Relaxed structures from a DFT study of an O vacancy near the interface of Al2O3 on Ge(001)

They can include metastable forms and reference structures, such as a clean host or a free molecule. Learned potentials proposed many of the starting structures, and made any amorphous part.

A periodic cell (Al52Ge96H4O89, charge +2), relaxed in r2SCAN:
241
Lattice="11.3521 0 0 0 11.3521 0 0.9681 0.4424 29.8057" pbc="T T T"
O 8.553 8.868 0.142
Ge 4.536 4.269 0.35
Ge 2.186 1.994 0.458
Ge 5.101 10.595 0.471
Ge 7.552 1.431 0.74
Ge 10.679 4.904 0.723
Ge 1.179 6.538 0.802
Ge 7.521 7.481 0.866
Ge 9.958 9.767 1.012
Ge 3.421 0.36 1.899
Ge 0.384 3.04 1.871
Ge 6.048 2.985 1.893
Ge 3.189 5.734 1.919
Ge 5.893 8.824 2.023
Ge 8.932 5.88 2.094
Ge 0.345 8.468 2.082
Ge 8.817 0.102 2.286
Ge 1.821 10.155 3.228
Ge 4.521 7.265 3.343
Ge 10.366 1.602 3.402
Ge 1.838 4.311 3.433
Ge 7.408 4.442 3.363
Ge 4.702 1.645 3.494
Ge 10.261 7.248 3.629
Ge 7.38 10.017 3.598
Ge 0.421 0.16 4.787
Ge 8.863 3.01 4.787
Ge 5.992 5.873 4.783
Ge 3.133 8.701 4.77
Ge 6.02 0.166 4.929
Ge 3.214 2.967 4.907
Ge 0.386 5.753 4.862
Ge 8.832 8.653 4.994
Ge 1.743 7.261 6.244
Ge 1.786 1.541 6.296
Ge 7.47 1.597 6.28
Ge 10.273 4.383 6.263
Ge 4.604 4.454 6.255
Ge 7.389 7.212 6.318
Ge 4.556 10.078 6.255
Ge 10.303 10.131 6.258
Ge 3.177 0.12 7.711
Ge 8.879 0.173 7.696
Ge 0.324 2.963 7.681
Ge 6.014 3.019 7.668
Ge 8.843 5.789 7.685
Ge 3.17 5.851 7.672
Ge 0.311 8.66 7.671
Ge 5.967 8.669 7.684
Ge 4.599 1.58 9.099
Ge 10.273 1.576 9.135
Ge 1.739 4.411 9.093
Ge 7.427 4.395 9.114
Ge 10.231 7.234 9.105
Ge 4.563 7.257 9.109
Ge 1.733 10.062 9.087
Ge 7.412 10.089 9.085
Ge 6.032 0.182 10.525
Ge 3.135 2.963 10.522
Ge 8.813 2.966 10.534
Ge 6.006 5.844 10.489
Ge 11.662 5.819 10.528
Ge 3.113 8.646 10.507
Ge 8.783 8.637 10.518
Ge 0.348 11.488 10.504
Ge 4.53 10.105 11.848
Ge 4.58 4.425 11.866
Ge 10.225 4.381 11.932
Ge 10.232 10.09 11.853
Ge 1.724 1.528 11.991
Ge 7.442 1.568 12.019
Ge 7.351 7.235 11.993
Ge 1.695 7.269 11.969
Ge 5.956 3.047 13.339
Ge 3.171 5.819 13.29
Ge 5.867 8.729 13.317
Ge 11.583 8.729 13.339
Ge 11.562 2.895 13.377
Ge 8.801 5.768 13.367
Ge 3.184 11.441 13.39
Ge 8.921 11.442 13.375
Ge 1.744 4.331 14.613
Ge 10.162 7.299 14.741
Ge 7.331 10.12 14.683
Ge 4.683 1.495 14.762
Ge 4.475 7.284 14.778
Ge 1.658 10.094 14.839
Ge 7.477 4.269 14.854
Ge 10.266 1.474 14.99
Ge 11.7 5.833 15.897
Ge 6.244 6.057 15.923
Ge 6.539 0.605 16.042
Ge 2.975 2.718 16.003
Ge 8.486 8.543 16.09
Ge 8.327 2.365 16.207
Ge 2.663 8.336 16.223
Ge 0.621 0.334 16.493
O 7.421 7.193 16.749
O 1.449 6.976 16.935
O 1.732 1.794 17.063
H 11.011 5.098 17.064
H 6.122 0.322 17.472
O 6.246 3.392 17.497
O 3.379 3.565 17.532
O 8.95 9.418 17.509
O 5.432 5.99 17.551
O 5.74 9.098 17.563
O 2.864 9.19 17.728
O 8.745 2.472 17.962
O 11.606 10.884 17.993
Al 4.934 4.329 18.091
Al 6.176 7.55 18.293
Al 1.86 3.104 18.6
Al 4.364 9.29 18.578
Al 1.089 6.567 18.684
Al 7.001 2.571 18.897
O 11.463 2.974 19.037
O 1.83 4.989 19.008
O 5.719 1.432 19.226
Al 8.447 9.355 19.164
Al 11.684 9.782 19.338
Al 9.848 2.183 19.508
O 10.864 6.035 19.48
O 4.77 7.847 19.519
O 7.53 7.83 19.461
O 0.897 8.103 19.502
O 4.537 4.697 19.717
O 4.311 10.529 19.849
O 10.054 9.143 19.956
O 7.556 10.622 19.991
O 8.144 1.79 20.143
O 7.014 3.904 20.118
Al 5.908 11.383 20.138
O 2.55 2.846 20.24
Al 11.281 4.421 20.19
O 10.184 0.583 20.499
Al 10.555 7.497 20.475
Al 2.971 4.696 20.556
O 9.801 3.628 20.727
O 1.303 10.655 20.656
Al 5.74 4.594 21.102
Al 3.039 10.49 21.082
O 3.09 6.432 21.234
Al 7.284 7.411 21.184
Al 4.539 7.546 21.25
Al 8.431 0.367 21.272
Al 8.189 3.214 21.361
O 5.911 6.322 21.392
O 1.162 4.78 21.456
O 8.983 7.01 21.557
Al 11.466 11.647 21.626
Al 2.391 2.243 21.878
O 6.129 11.596 21.92
O 3.307 0.655 22.042
O 4.328 3.909 22.024
O 6.289 8.641 21.978
O 3.479 8.999 21.976
O 11.405 7.309 22.072
Al 1.596 6.365 22.165
O 12.074 1.779 22.319
O 8.538 1.757 22.469
O 7.276 4.274 22.498
O 8.401 10.441 22.642
Al 4.804 0.65 23.02
Al 9.933 7 23.051
Al 6.682 9.956 23.064
O 11.121 10.721 23.087
O 2.419 3.078 23.474
Al 4.085 3.619 23.733
Al 3.828 9.083 23.73
O 1.974 6.357 23.818
O 5.018 10.441 23.821
O 9.175 8.242 24.032
Al 9.591 10.127 23.982
Al 12.069 2.566 24.063
Al 8.75 1.751 24.169
O 4.781 1.989 24.169
Al 6.962 4.191 24.158
O 10.362 5.78 24.288
O 4.542 7.646 24.3
O 10.169 2.806 24.406
O 5.3 4.806 24.497
Al 0.899 10.724 24.497
O 2.488 9.915 24.612
O 7.261 2.545 24.771
Al 12.107 5.829 24.833
O 7.05 9.352 24.869
O 1.129 1.062 25.026
O 8.978 11.553 25.014
O 12.094 4.114 25.187
O 11.047 9.669 25.282
Al 9.902 4.315 25.378
Al 5.031 6.422 25.384
Al 7.963 7.928 25.393
O 8.074 4.66 25.548
Al 5.069 1.542 25.935
O 3.656 0.534 26.248
O 6.486 0.494 26.284
O 12.074 6.86 26.277
O 6.613 6.985 26.25
Al 10.964 8.236 26.323
Al 3.185 10.088 26.322
Al 6.353 10.096 26.358
O 2.787 3.011 26.476
Al 7.225 3.254 26.486
Al 2.083 1.378 26.639
O 9.248 7.804 26.571
O 3.973 5.836 26.682
Al 8.352 0.406 26.767
O 5.461 3.107 26.792
O 2.78 8.423 26.914
Al 0.967 3.789 26.965
O 4.819 9.642 26.963
O 8.414 2.206 27.142
O 10.438 4.027 27.056
Al 2.34 6.69 27.281
O 7.907 10.027 27.346
O 1.675 10.937 27.26
Al 3.762 4.151 27.406
O 11.96 2.127 27.495
O 9.967 0.455 27.581
Al 10.135 2.337 27.833
O 1.977 4.965 27.782
O 10.858 9.114 27.847
Al 11.316 10.794 27.803
Al 6.578 6.839 28.137
Al 9.059 8.854 28.097
Al 3.942 8.59 28.385
O 6.408 5.175 28.706
O 2.788 1.375 28.906
O 8.102 7.533 28.909
O 5.369 7.766 28.867
H 5.6 10.535 28.937
O 2.679 7.262 28.957
Al 2.268 11.082 29.041
H 11.105 5.125 29.128
O 4.13 3.738 29.274
O 3.336 9.862 29.438
O 9.74 2.59 29.53
O 11.886 11.024 29.5
O 7.412 0.746 29.69

A periodic cell (Al52Ge96H4O89, charge +2), relaxed in r2SCAN:
241
Lattice="11.3521 0 0 0 11.3521 0 0.9681 0.4424 29.8057" pbc="T T T"
O 8.531 8.747 0.102
Ge 4.409 4.233 0.439
Ge 5.019 10.57 0.385
Ge 2.068 1.958 0.506
Ge 7.491 1.424 0.669
Ge 10.594 4.874 0.696
Ge 1.077 6.541 0.787
Ge 7.467 7.438 0.794
Ge 9.88 9.7 0.866
Ge 3.362 0.315 1.873
Ge 5.983 2.945 1.91
Ge 0.305 3.043 1.9
Ge 3.089 5.744 1.938
Ge 5.834 8.795 1.944
Ge 8.855 5.85 2.078
Ge 0.261 8.476 2.071
Ge 8.786 0.067 2.189
Ge 1.769 10.129 3.2
Ge 4.475 7.261 3.305
Ge 10.294 1.565 3.366
Ge 1.765 4.318 3.44
Ge 7.351 4.415 3.351
Ge 4.638 1.601 3.474
Ge 7.329 10.006 3.511
Ge 10.188 7.236 3.595
Ge 0.373 0.14 4.766
Ge 8.814 2.986 4.777
Ge 5.941 5.863 4.769
Ge 3.093 8.69 4.753
Ge 5.986 0.14 4.902
Ge 3.167 2.957 4.895
Ge 0.32 5.753 4.863
Ge 8.775 8.656 4.96
Ge 4.571 4.434 6.237
Ge 10.226 4.368 6.245
Ge 1.708 7.251 6.216
Ge 4.526 10.058 6.227
Ge 10.26 10.114 6.231
Ge 1.741 1.53 6.268
Ge 7.429 1.571 6.253
Ge 7.352 7.207 6.286
Ge 8.848 0.162 7.687
Ge 0.295 2.961 7.673
Ge 5.989 2.999 7.664
Ge 3.138 5.842 7.659
Ge 8.814 5.793 7.675
Ge 0.286 8.656 7.662
Ge 5.943 8.661 7.678
Ge 3.148 11.464 7.689
Ge 4.576 1.552 9.079
Ge 10.247 1.57 9.111
Ge 1.721 4.403 9.072
Ge 7.418 4.382 9.089
Ge 4.542 7.246 9.084
Ge 10.221 7.23 9.091
Ge 1.713 10.059 9.067
Ge 7.393 10.078 9.075
Ge 6.008 0.162 10.537
Ge 3.118 2.949 10.505
Ge 8.815 2.969 10.538
Ge 5.995 5.829 10.467
Ge 11.659 5.82 10.529
Ge 3.107 8.648 10.502
Ge 8.795 8.659 10.527
Ge 11.684 11.497 10.498
Ge 4.58 4.398 11.822
Ge 10.268 4.353 11.933
Ge 7.357 7.224 11.941
Ge 4.518 10.081 11.868
Ge 10.248 10.114 11.874
Ge 1.718 1.521 11.977
Ge 7.441 1.559 11.999
Ge 1.712 7.266 11.957
Ge 5.95 3.036 13.325
Ge 3.187 5.778 13.266
Ge 8.848 5.795 13.321
Ge 5.877 8.674 13.32
Ge 11.586 2.877 13.442
Ge 11.632 8.762 13.355
Ge 3.15 11.439 13.408
Ge 8.952 11.512 13.416
Ge 1.818 4.315 14.648
Ge 7.371 10.088 14.611
Ge 4.664 1.487 14.744
Ge 10.209 7.309 14.691
Ge 7.478 4.335 14.755
Ge 4.481 7.211 14.753
Ge 1.647 10.147 14.903
Ge 10.161 1.632 15.09
Ge 11.767 5.871 15.843
Ge 6.439 0.453 16.015
Ge 6.29 6.069 16.013
Ge 8.576 8.579 16.045
Ge 3.123 2.799 16.119
Ge 2.763 8.342 16.19
Ge 7.853 2.483 16.428
Ge 0.591 0.458 16.602
O 7.505 7.23 16.657
O 1.486 7.056 16.835
H 11.039 5.174 17.004
O 1.777 1.916 17.097
O 6.368 3.146 17.38
O 9.098 9.518 17.388
H 5.933 11.529 17.423
O 3.576 9.101 17.489
O 3.593 3.561 17.654
O 5.795 5.856 17.733
O 8.693 2.318 18.058
O 11.708 11.002 18.095
O 6.459 9.118 18.195
Al 5.238 4.241 18.422
Al 1.837 3.171 18.59
Al 0.977 6.757 18.614
Al 6.587 7.337 18.619
Al 4.773 9.148 18.722
O 1.695 5.098 18.814
Al 7.041 2.407 19.014
O 11.406 3.064 18.978
Al 8.352 9.36 19.003
O 5.775 1.26 19.198
O 1.265 8.332 19.189
O 10.737 6.2 19.337
O 8.149 7.566 19.394
Al 11.683 9.774 19.41
Al 9.87 2.212 19.544
O 5.064 7.663 19.629
O 6.588 3.951 19.736
O 4.366 4.805 19.846
O 10.051 9.154 19.85
O 4.441 10.392 19.927
O 7.687 10.646 20.045
Al 11.191 4.58 20.05
O 2.495 3.024 20.228
Al 6.004 11.286 20.225
O 8.103 1.884 20.359
Al 2.709 4.947 20.358
Al 9.757 7.418 20.357
O 10.251 0.683 20.544
O 9.771 3.724 20.692
O 1.342 10.695 20.702
O 2.966 6.583 21.122
Al 3.081 10.475 21.096
Al 5.616 4.436 21.159
O 1.057 4.979 21.287
Al 4.562 7.5 21.341
Al 8.532 11.644 21.354
Al 8.429 3.098 21.629
Al 11.6 0.438 21.658
O 11.139 7.364 21.716
O 5.666 6.104 21.791
Al 2.702 2.385 21.869
Al 1.39 6.631 21.937
O 8.727 6.945 21.863
O 3.431 0.657 22.015
O 3.497 9.001 22.014
O 6.245 11.522 21.994
O 4.565 3.292 22.068
O 6.206 8.484 22.153
O 0.942 1.901 22.311
O 7.273 4.18 22.359
Al 7.06 6.956 22.508
O 8.813 1.645 22.585
O 8.481 10.327 22.677
Al 4.888 0.604 23.069
Al 10.018 7.1 23.065
Al 6.738 9.864 23.121
O 11.245 10.895 23.159
O 2.548 3.257 23.484
O 1.696 6.729 23.601
Al 4.26 3.455 23.81
Al 3.831 9.074 23.765
O 5.088 10.386 23.881
Al 0.874 2.691 24.042
Al 9.736 10.243 23.976
Al 7.066 4.455 24.101
O 10.372 5.782 24.233
O 10.034 8.464 24.165
O 4.803 1.833 24.322
Al 8.857 1.805 24.298
O 10.267 2.888 24.428
O 4.423 7.589 24.359
O 5.3 4.759 24.513
O 7.347 2.698 24.614
O 2.565 10.014 24.643
Al 1.025 10.906 24.558
Al 12.119 5.922 24.726
O 7.13 9.141 24.832
O 1.297 1.231 25.044
O 9.008 11.552 25.02
O 0.854 4.233 25.177
Al 7.635 7.42 25.233
Al 9.923 4.402 25.377
Al 4.896 6.341 25.417
O 8.119 4.72 25.61
O 11.204 10.066 25.595
Al 10.712 8.245 25.925
Al 5.152 1.471 26.063
O 12.009 6.965 26.153
O 6.556 11.736 26.214
O 9.017 7.627 26.348
Al 6.409 9.97 26.269
Al 7.282 3.237 26.363
O 6.348 6.866 26.416
Al 3.226 10.14 26.361
O 3.705 0.57 26.463
O 2.756 3.081 26.632
Al 2.102 1.431 26.738
O 3.769 5.867 26.698
O 5.62 2.998 26.829
Al 8.373 11.674 26.76
O 8.486 2.153 26.963
Al 0.902 3.838 26.952
O 10.429 4.054 27.041
O 2.749 8.498 26.962
O 4.866 9.592 26.962
O 1.676 10.963 27.227
Al 2.146 6.819 27.259
O 7.892 9.957 27.338
Al 11.243 10.556 27.433
O 11.93 2.169 27.49
Al 3.482 4.324 27.576
O 10.679 8.888 27.65
O 9.972 11.742 27.595
Al 10.137 2.272 27.767
O 1.788 5.07 27.866
Al 8.948 8.631 27.872
Al 6.404 6.811 28.225
Al 3.899 8.611 28.413
O 6.258 5.173 28.837
H 5.545 10.546 28.829
O 8.011 7.439 28.874
O 2.599 1.35 28.997
O 2.568 7.311 28.965
O 5.265 7.771 29.044
Al 2.134 11.024 28.985
H 10.966 5.043 29.135
O 11.77 10.771 29.304
O 9.635 2.608 29.449
O 3.972 3.758 29.353
O 3.305 9.91 29.454
O 7.328 0.749 29.663

A periodic cell (Al52Ge96H4O89, charge +1, net moment 1 μB), relaxed in r2SCAN:
241
Lattice="11.3521 0 0 0 11.3521 0 0.9681 0.4424 29.8057" pbc="T T T"
O 8.518 8.75 0.078
Ge 5.038 10.581 0.423
Ge 2.065 1.964 0.506
Ge 4.412 4.235 0.454
Ge 7.486 1.429 0.692
Ge 10.603 4.886 0.738
Ge 1.088 6.545 0.812
Ge 7.462 7.44 0.839
Ge 9.883 9.711 0.88
Ge 3.362 0.326 1.881
Ge 5.98 2.942 1.912
Ge 0.305 3.036 1.914
Ge 3.094 5.74 1.948
Ge 5.84 8.806 1.983
Ge 8.857 5.856 2.107
Ge 0.247 8.474 2.074
Ge 8.779 0.068 2.192
Ge 1.762 10.128 3.217
Ge 4.474 7.258 3.334
Ge 10.291 1.559 3.389
Ge 7.344 4.412 3.37
Ge 4.639 1.602 3.496
Ge 1.772 4.307 3.458
Ge 7.344 10.005 3.546
Ge 10.196 7.234 3.627
Ge 0.37 0.139 4.778
Ge 8.806 2.978 4.784
Ge 5.941 5.857 4.783
Ge 3.087 8.687 4.763
Ge 5.985 0.135 4.908
Ge 3.168 2.948 4.906
Ge 0.326 5.747 4.869
Ge 8.778 8.65 4.979
Ge 1.704 7.246 6.24
Ge 4.523 10.056 6.244
Ge 1.74 1.523 6.29
Ge 7.421 1.567 6.275
Ge 4.565 4.43 6.258
Ge 10.224 4.362 6.255
Ge 7.35 7.201 6.309
Ge 10.26 10.11 6.256
Ge 8.844 0.157 7.693
Ge 0.284 2.953 7.674
Ge 5.981 2.993 7.671
Ge 3.134 5.835 7.667
Ge 8.812 5.782 7.679
Ge 0.28 8.647 7.671
Ge 5.939 8.655 7.682
Ge 3.145 11.455 7.697
Ge 4.566 1.548 9.101
Ge 10.242 1.562 9.126
Ge 1.707 4.396 9.086
Ge 7.413 4.373 9.102
Ge 4.537 7.241 9.098
Ge 10.211 7.219 9.11
Ge 1.706 10.051 9.086
Ge 7.389 10.073 9.091
Ge 6.01 0.16 10.539
Ge 3.093 2.934 10.507
Ge 8.806 2.957 10.538
Ge 5.99 5.822 10.461
Ge 11.651 5.809 10.537
Ge 3.101 8.638 10.5
Ge 8.785 8.642 10.527
Ge 11.674 11.485 10.498
Ge 4.564 4.39 11.816
Ge 10.25 4.343 11.948
Ge 4.513 10.076 11.872
Ge 10.229 10.107 11.883
Ge 1.686 1.516 12
Ge 7.438 1.553 12.018
Ge 7.348 7.209 11.953
Ge 1.7 7.265 11.972
Ge 5.934 3.036 13.304
Ge 3.179 5.772 13.252
Ge 8.822 5.772 13.322
Ge 5.874 8.667 13.304
Ge 11.621 8.759 13.351
Ge 3.14 11.428 13.389
Ge 8.947 11.496 13.419
Ge 11.55 2.858 13.452
Ge 1.801 4.304 14.631
Ge 7.356 10.077 14.624
Ge 4.652 1.486 14.721
Ge 10.187 7.298 14.681
Ge 7.446 4.316 14.777
Ge 4.479 7.204 14.752
Ge 1.644 10.145 14.915
Ge 10.125 1.609 15.142
Ge 11.764 5.874 15.818
Ge 6.447 0.493 15.985
Ge 6.257 6.048 15.993
Ge 8.558 8.552 16.048
Ge 3.102 2.781 16.09
Ge 2.783 8.355 16.152
Ge 7.947 2.461 16.357
Ge 0.561 0.418 16.56
O 7.471 7.21 16.717
O 1.491 7.054 16.823
H 11.042 5.189 16.994
O 1.769 1.885 17.081
O 6.361 3.14 17.39
O 9.103 9.433 17.427
H 5.939 11.512 17.377
O 3.575 9.107 17.486
O 3.559 3.542 17.645
O 5.746 5.843 17.723
O 8.693 2.32 18.053
O 11.685 10.988 18.087
O 6.479 9.13 18.219
Al 5.224 4.212 18.381
Al 1.835 3.114 18.549
Al 6.585 7.322 18.545
Al 0.965 6.751 18.568
Al 4.781 9.17 18.697
O 1.646 5.072 18.815
Al 7.035 2.419 18.973
O 11.408 3.029 18.962
Al 8.311 9.351 19.016
O 1.238 8.306 19.208
O 5.747 1.309 19.259
O 10.723 6.2 19.327
Al 11.667 9.765 19.379
Al 9.863 2.199 19.508
O 8.078 7.55 19.502
O 5.043 7.667 19.593
O 6.61 3.964 19.753
O 4.345 4.775 19.823
O 10.031 9.146 19.865
O 4.449 10.391 19.935
Al 11.201 4.563 19.995
O 7.677 10.652 20.062
O 2.479 2.995 20.215
Al 6.001 11.311 20.235
O 8.101 1.877 20.336
Al 2.679 4.901 20.323
Al 9.784 7.415 20.341
O 10.248 0.678 20.549
O 9.766 3.731 20.651
O 1.341 10.678 20.696
Al 5.584 4.429 21.116
O 2.931 6.544 21.088
Al 3.079 10.465 21.083
O 1.032 4.948 21.282
Al 4.461 7.481 21.258
Al 8.542 11.662 21.34
Al 11.6 0.415 21.649
Al 8.415 3.117 21.572
O 5.649 6.132 21.723
O 11.148 7.378 21.717
Al 2.676 2.366 21.856
Al 1.37 6.593 21.917
O 8.772 6.905 21.903
O 3.425 0.646 22.017
O 3.501 8.975 22.003
O 6.249 11.537 22.015
O 4.568 3.309 22.073
Al 7.066 7.052 22.135
O 6.257 8.564 22.101
O 0.935 1.877 22.316
O 7.294 4.214 22.361
O 8.795 1.676 22.567
O 8.503 10.352 22.689
Al 4.878 0.605 23.071
Al 10.068 7.113 23.082
Al 6.758 9.912 23.118
O 11.26 10.88 23.165
O 2.53 3.257 23.464
O 1.69 6.714 23.581
Al 4.23 3.46 23.805
Al 3.849 9.061 23.763
O 5.095 10.381 23.874
Al 0.869 2.677 24.041
Al 9.757 10.246 23.993
Al 7.021 4.279 24.079
O 10.377 5.789 24.235
O 9.988 8.454 24.202
O 4.794 1.844 24.318
Al 8.874 1.782 24.279
O 4.465 7.574 24.338
O 10.271 2.877 24.413
O 5.316 4.763 24.48
O 7.337 2.611 24.637
O 2.579 10.007 24.638
Al 1.042 10.91 24.567
Al 12.129 5.923 24.733
O 7.137 9.153 24.845
O 9.019 11.549 25.028
O 1.305 1.233 25.055
O 0.848 4.231 25.165
Al 9.927 4.394 25.345
Al 4.909 6.34 25.426
Al 7.692 7.532 25.369
O 8.097 4.713 25.502
O 11.211 10.066 25.594
Al 10.736 8.265 25.971
Al 5.158 1.479 26.062
O 12.019 6.976 26.146
O 6.567 0.394 26.226
Al 6.417 9.991 26.305
Al 7.294 3.234 26.38
O 6.384 6.856 26.407
O 9.064 7.642 26.437
Al 3.233 10.145 26.368
O 3.715 0.576 26.455
O 2.764 3.098 26.624
O 3.78 5.868 26.693
Al 2.12 1.447 26.775
O 5.631 3.011 26.807
Al 8.386 11.684 26.777
Al 0.889 3.852 26.946
O 4.869 9.586 26.937
O 8.501 2.164 26.968
O 10.41 4.068 27.013
O 2.752 8.498 26.951
O 1.688 10.974 27.226
Al 2.145 6.83 27.273
O 7.919 9.956 27.341
O 11.928 2.191 27.491
Al 11.266 10.582 27.458
Al 3.468 4.338 27.597
O 9.984 11.754 27.594
O 10.728 8.912 27.677
Al 10.139 2.286 27.793
O 1.777 5.087 27.842
Al 8.998 8.675 27.991
Al 6.427 6.804 28.25
Al 3.886 8.603 28.422
O 6.258 5.164 28.829
O 8.015 7.441 28.901
H 5.561 10.527 28.88
O 2.613 1.366 28.961
O 2.567 7.313 28.969
O 5.268 7.773 29.01
Al 2.142 11.041 29
H 10.992 5.068 29.167
O 3.961 3.774 29.342
O 11.776 10.804 29.313
O 3.309 9.917 29.433
O 9.627 2.615 29.455
O 7.339 0.751 29.647
